MnFePd6 (space group P4/mmm); r²SCAN; colour CIELAB (L*): 81; colour CIELAB (a*): 2; colour CIELAB (b*): -4; colour CIELAB (C*): 4